First-principles data

* B$_{9}$LiNa$_{3}$Si$_{3}$ (No. 166): r²SCAN density 2.10 g/cm³, energy above competing phases 27 meV/atom, cohesive energy 4.80 eV/atom
* O$_{5}$Pb$_{2}$Te (No. 15): r2SCAN+rVV10 density 8.87 g/cm³, energy above competing phases -31 meV/atom, cohesive energy 4.19 eV/atom; vs observed: density 8.806 g/cm³ (ottoite, calculated from X-ray cell)
* Pt$_{2}$W (No. 63): r²SCAN density 20.91 g/cm³, energy above competing phases 16 meV/atom, cohesive energy 6.78 eV/atom, states at Fermi level 0.50 per eV per atom
* N$_{43}$Zr$_{32}$ (No. 2): r²SCAN density 5.71 g/cm³, energy above competing phases 49 meV/atom, cohesive energy 6.92 eV/atom, states at Fermi level 0.16 per eV per atom
* O$_{4}$PbSc$_{2}$ (No. 62): r²SCAN density 6.70 g/cm³, energy above competing phases 79 meV/atom, cohesive energy 6.19 eV/atom
* NaTlCaLu4O8 (P2/c): r²SCAN density 7.79 g/cm³, energy above competing phases 84 meV/atom, cohesive energy 6.18 eV/atom
* Ag$_{8}$Au$_{2}$Br$_{30}$Te$_{5}$ (No. 2): r²SCAN density 4.93 g/cm³, energy above competing phases 20 meV/atom, cohesive energy 2.19 eV/atom
* Li2PtSn (F-43m): r2SCAN+rVV10 density 8.78 g/cm³, energy above competing phases -59 meV/atom, cohesive energy 3.88 eV/atom, states at Fermi level 0.32 per eV per atom
* AlNbRh$_{2}$ (No. 123): r²SCAN density 9.37 g/cm³, energy above competing phases -6 meV/atom, cohesive energy 6.06 eV/atom, states at Fermi level 0.51 per eV per atom
* AlC$_{3}$Ti$_{2}$V$_{2}$ MAX phase: r²SCAN density 4.89 g/cm³, cohesive energy 6.44 eV/atom, states at Fermi level 0.318 per eV per atom
* Gd$_{2}$S$_{3}$ (No. 62): r²SCAN density 6.12 g/cm³, energy above competing phases -39 meV/atom, cohesive energy 5.74 eV/atom; vs observed: density 6.175 g/cm³ (orthorhombic)
* NdReBr (R-3m): rev-vdW-DF2 density 8.09 g/cm³, energy above competing phases 27 meV/atom, states at Fermi level 0.69 per eV per atom
* K$_{16}$Mo$_{7}$O$_{29}$ (No. 6): r²SCAN density 2.91 g/cm³, energy above competing phases 50 meV/atom, cohesive energy 4.79 eV/atom
* Ca3GaO (Pm-3m), no spin: r²SCAN density 3.15 g/cm³, cohesive energy 3.90 eV/atom, states at Fermi level 0.795 per eV per atom
* O$_{5}$Ti$_{3}$ (No. 12): r²SCAN density 4.36 g/cm³, energy above competing phases 22 meV/atom, cohesive energy 6.74 eV/atom, states at Fermi level 0.37 per eV per atom; vs observed: O5Ti3 (monoclinic, C2/m): cohesive energy 6.5978 eV per atom (0 K); O5Ti3 (β): density 4.29 g/cm³
* Se$_{4}$Tl$_{2}$Zn$_{3}$ (No. 72): r²SCAN density 6.62 g/cm³, cohesive energy 2.75 eV/atom
* MgTiN2 (R-3m): r2SCAN+rVV10 density 4.28 g/cm³, energy above competing phases -126 meV/atom, cohesive energy 5.71 eV/atom
* CuGePt$_{14}$ (No. 160): PBEsol density 20.09 g/cm³, energy above competing phases 35 meV/atom, states at Fermi level 1.23 per eV per atom
* Cr$_{2}$Mo$_{3}$O$_{12}$ (No. 148): r²SCAN density 3.42 g/cm³, energy above competing phases -26 meV/atom, cohesive energy 5.61 eV/atom
* Ga$_{3}$LiNaNi$_{2}$ (No. 160): r²SCAN density 5.54 g/cm³, cohesive energy 3.17 eV/atom, states at Fermi level 0.315 per eV per atom
* Al$_{6}$La$_{4}$O$_{16}$Sr (No. 6): r²SCAN density 5.45 g/cm³, energy above competing phases 112 meV/atom, cohesive energy 6.56 eV/atom
* N$_{3}$ScV$_{3}$Zr$_{2}$ (No. 25): r²SCAN density 6.08 g/cm³, energy above competing phases 36 meV/atom, cohesive energy 6.22 eV/atom, states at Fermi level 0.44 per eV per atom
* AsS$_{2}$Te (No. 1): r2SCAN+rVV10 density 3.81 g/cm³, energy above competing phases 63 meV/atom, cohesive energy 2.97 eV/atom
* MgNiO$_{6}$Si$_{2}$ (No. 14): r2SCAN+U density 3.78 g/cm³, energy above competing phases 10 meV/atom
* Ca7SnTe8F48 (R3m): r2SCAN0 density 3.15 g/cm³, energy above competing phases 129 meV/atom
* AlBa$_{2}$O$_{6}$Ta (No. 164): r²SCAN density 7.32 g/cm³, energy above competing phases 5 meV/atom, cohesive energy 6.54 eV/atom
* Be$_{4}$PoSe$_{3}$ (No. 31): r2SCAN+rVV10 density 5.29 g/cm³, energy above competing phases 65 meV/atom, cohesive energy 3.93 eV/atom
* Mg8Hg3TcTe12 (P1): r2SCAN+rVV10 density 4.98 g/cm³, energy above competing phases 109 meV/atom, cohesive energy 2.87 eV/atom
* O$_{6}$Si$_{2}$Zr (No. 162): r²SCAN density 4.76 g/cm³, energy above competing phases 126 meV/atom, cohesive energy 6.73 eV/atom
* La$_{2}$O$_{6}$U (No. 70): r²SCAN density 7.91 g/cm³, energy above competing phases 11 meV/atom, cohesive energy 7.04 eV/atom
* Al$_{6}$Pd$_{2}$Pt (No. 140): r²SCAN density 6.59 g/cm³, energy above competing phases 187 meV/atom, cohesive energy 4.52 eV/atom, states at Fermi level 0.36 per eV per atom
* As$_{2}$CsNaSi (No. 12): r2SCAN+rVV10 density 3.81 g/cm³, energy above competing phases 40 meV/atom